Simulation summary

According to r²SCAN, a B substitutional on Sn in inverse spinel zinc orthostannate [P4122] has a Bader charge on B for defect charge state q = +2 of 2.42 e and a Bader charge on B for defect charge state q = -1 of 2.42 e.